First-principles data

Q: What does r2SCAN+rVV10 give for the reaction O-H* + O-Hf(OH)3* → (O)2Hf(OH)2* + H2O (condensation; following O-H* + HfCl4 → O-HfCl3* + HCl and then O-HfCl3* + H2O → O-HfCl2(OH)* + HCl and then O-HfCl2(OH)* + H2O → O-HfCl(OH)2* + HCl and then O-HfCl(OH)2* + H2O → O-Hf(OH)3* + HCl; the grafted Hf is bonded to one O and one OH of the surface) on a-SiO2 surface, OH coverage 4.1 nm⁻² (1.45 nm² cell) (remark: one patch of a glass that a learned potential made)?
A: The Bader charge of reacting Hf (TS) is 2.73 e and the Bader charge of reacting H (TS) is 0.64 e.